Sr24MoSi7O7N (P1) | r2SCAN+rVV10 | theoretical density: 4.05 g cm⁻³ | decomposition energy ΔE_d (compound minus competing phases): 99 meV atom⁻¹ | cohesive energy per atom: 4.07 eV per atom
lithium praseodymium oxide (LiPrO2) (P21/c, #14) | r2SCAN+rVV10 | theoretical density: 5.95 g cm⁻³ | decomposition energy ΔE_d (compound minus competing phases): -10 meV atom⁻¹
Hf9N8Te8 (Pmm2, #25) | DFT (r2SCAN) | theoretical density: 8.03 g cm⁻³ | decomposition energy ΔE_d (compound minus competing phases): 64 meV atom⁻¹ | cohesive energy per atom: 5.92 eV per atom | DOS at E_F: 0.18 per eV per atom
CaLaHgAuO4 (P2/m, #10) | DFT (r2SCAN) | theoretical density: 7.27 g cm⁻³ | decomposition energy ΔE_d (compound minus competing phases): 23 meV atom⁻¹ | cohesive energy per atom: 4.81 eV per atom
Ir2TiGe (Fm-3m) | DFT (r2SCAN) | theoretical density: 14.24 g cm⁻³ | decomposition energy ΔE_d (compound minus competing phases): 284 meV atom⁻¹ | cohesive energy per atom: 6.14 eV per atom | DOS at E_F: 0.43 per eV per atom
Ca4Ga2As2Te3 (R-3m) | r2SCAN+rVV10 | theoretical density: 4.58 g cm⁻³ | decomposition energy ΔE_d (compound minus competing phases): 62 meV atom⁻¹ | cohesive energy per atom: 3.94 eV per atom
MgZn2TeSe2 (I-4m2, #119) | r2SCAN+rVV10 | theoretical density: 4.78 g cm⁻³ | decomposition energy ΔE_d (compound minus competing phases): 32 meV atom⁻¹ | cohesive energy per atom: 3.10 eV per atom
CsH2S3 (P1, #1) | r2SCAN+rVV10 | theoretical density: 2.51 g cm⁻³ | cohesive energy per atom: 2.95 eV per atom
FeNi2Zn intermetallic (I4/mmm, #139) | DFT (r2SCAN) | theoretical density: 8.65 g cm⁻³ | decomposition energy ΔE_d (compound minus competing phases): 13 meV atom⁻¹ | cohesive energy per atom: 4.03 eV per atom | DOS at E_F: 0.29 per eV per atom
Co2NS4 (Pca21) | r2SCAN+rVV10 | theoretical density: 4.29 g cm⁻³ | decomposition energy ΔE_d (compound minus competing phases): 31 meV atom⁻¹ | cohesive energy per atom: 4.28 eV per atom | DOS at E_F: 0.25 per eV per atom
LiY7Cu15TaO32 (P1, #1) | r2SCAN+U | theoretical density: 6.31 g cm⁻³ | decomposition energy ΔE_d (compound minus competing phases): 34 meV atom⁻¹
Ga2AlSe2S2 (P63/mmc, #194) | r2SCAN+rVV10 | theoretical density: 4.17 g cm⁻³ | decomposition energy ΔE_d (compound minus competing phases): 36 meV atom⁻¹ | cohesive energy per atom: 3.91 eV per atom